Simulation summary

Ba2NF (R-3m), (10-10) surface, 3.4 Å film by HSE03 -> electron affinity 1.51 eV